Computed values

Within DD-RSH-CAM, interstitial Mo in HfSiO4 (I41/amd) (remark: a lower state may be missing; less sure for a partly filled d or f shell; this method missed its lab check) is found to have an ε(0/+) − Ev of 6.29 eV, an Ec − ε(0/+) of 2.58 eV, an ε(2−/0) − Ev of 6.93 eV, an Ec − ε(2−/0) of 1.93 eV, an ε(4−/2−) − Ev of 7.61 eV and an Ec − ε(4−/2−) of 1.26 eV.
Interstitial Al in wurtzite InN (P63mc) was studied in HSE06 + a hydrogenic model with r²SCAN's band mass (remark: an unsure finite-size correction; a lower state may be missing; this method missed its lab check), where its ε(2+/3+) − Ev equals 0.63 eV, its Ec − ε(2+/3+) equals 0.05 eV, its ε(+/2+) − Ev equals 0.66 eV, its Ec − ε(+/2+) equals 0.02 eV, its ε(0/+) − Ev equals 0.68 eV and its Ec − ε(0/+) equals 0.00 eV.
Sb on Se's site in free-standing monolayer 2H-WSe2 was studied in r²SCAN+rVV10 + spin-orbit coupling (remark: such values missed their lab check), where its ε(−/0) − Ev equals 0.41 eV, its Ec − ε(−/0) equals 1.00 eV and its (0/-1) charge transition level relative to the vacuum level equals -4.68 eV.
An Y_Cd center in wurtzite CdSe was studied in DD-RSH-CAM + a hydrogenic model with r²SCAN's band mass (remark: spin-orbit coupling matters here, and is left out; this method missed its lab check), where its ε(0/+) − Ev equals 2.09 eV and its Ec − ε(0/+) equals 0.02 eV.
An As_i center in cubic GaAs (lowest-energy configuration for each charge state) was studied in DFT-r2SCAN, where its ε(−/0) − Ev equals 0.70 eV, its pressure coefficient of the (0/-1) transition level relative to the valence band maximum equals 11 meV/GPa and its d[EC − ε(0/-1)]/dP equals 100 meV/GPa.
Ti on Mo's site beside an adatom of H in free-standing monolayer 2H-MoTe2 was studied in dielectric-dependent range-separated hybrid r²SCAN (remark: the same atoms are lower as another defect; such values missed their lab check), where its ε(0/+) − Ev equals 0.17 eV, its Ec − ε(0/+) equals 1.74 eV, its (+1/0) charge transition level relative to the vacuum level equals -5.23 eV, its ε(−/0) − Ev equals 0.83 eV, its Ec − ε(−/0) equals 1.07 eV and its (0/-1) charge transition level relative to the vacuum level equals -4.57 eV.
Within r²SCAN with HSE06 band edges, Nb on C's site in C (Fd-3m) (remark: not converged with the cell's size; less sure for a partly filled d or f shell; the host's gap may be too narrow) is found to have an ε(−/0) − Ev of 3.67 eV and an Ec − ε(−/0) of 1.63 eV.
freestanding monolayer h-BN with H substituted at the N site was studied in r²SCAN+rVV10 (remark: such values missed their lab check), where its ε(+/2+) − Ev equals -1.02 eV, its (+2/+1) charge transition level relative to the vacuum level equals -7.07 eV, its ε(0/+) − Ev equals -0.19 eV, its (+1/0) charge transition level relative to the vacuum level equals -6.23 eV, its ε(−/0) − Ev equals 4.86 eV and its (0/-1) charge transition level relative to the vacuum level equals -1.18 eV.
free-standing 2H-WS2 monolayer with Ga at the W site was studied in DFT-HSE06 (remark: such values missed their lab check), where its ε(−/0) − Ev equals 1.33 eV, its Ec − ε(−/0) equals 1.03 eV and its (0/-1) charge transition level relative to the vacuum level equals -4.78 eV.
Within DD-RSH-CAM, interstitial P in cubic Sc2O3 (Ia-3) (remark: a lower state may be missing; the host's gap may be too wide; this method missed its lab check) is found to have an ε(+/3+) − Ev of 4.51 eV, an Ec − ε(+/3+) of 2.77 eV, an ε(−/+) − Ev of 4.81 eV and an Ec − ε(−/+) of 2.47 eV.
Within r²SCAN+rVV10, (Sn_MoV_S) pair in suspended monolayer 2H-MoS2 (remark: such values missed their lab check) is found to have an ε(2−/−) − Ev of 1.97 eV, an Ec − ε(2−/−) of -0.20 eV and a (-1/-2) charge transition level relative to the vacuum level of -4.19 eV.
A Ni_Si center in diamond cubic Si (No. 227) (net magnetization 1 μB (q = -1), 2 μB (q = -2)) was studied in DD-r²SCAN (remark: the spin is unsure), where its ε(2−/−) − Ev equals 1.02 eV and its Ec − ε(2−/−) equals 0.13 eV. When Si (Fd-3m) is measured, the defect level above the valence band is 0.76 eV (for Ni, acceptor, second of two levels) and the defect level below the conduction band is 0.07 eV (single crystal, for Ni, double acceptor, substitutional, DLTS).